At the r²SCAN+rVV10 level, Be2TeSe (space group Pna21) shows a calculated band gap of 3.00 eV. At the r²SCANh level, Ag3Sn2Ge3P6 (space group I-43m) shows a calculated band gap of 0.63 eV. At the HSE06 level, GaSiPN4 (space group Cc, no. 9) shows a calculated band gap of 5.61 eV. According to HSE06, BiScS3 (space group Pnma, no. 62) has a calculated band gap of 2.40 eV. According to HSE06, Cs2SrCdBiAs (space group Pmc21) has a calculated band gap of 0.81 eV. According to TASK, anti-La2O3-type Mg3N2 has a calculated band gap of 3.36 eV. Measurements on Mg3N2 (anti-bixbyite, Ia-3) find a band gap of 2.8 eV. According to DD-r²SCANH with spin-orbit coupling, YFe3RhAs12 (space group P21/m, no. 11) has a calculated band gap of 0.33 eV. According to HSEsol, ordered BaHf0.375Zr0.625O3 (space group R-3m, no. 166) has a calculated band gap of 4.84 eV.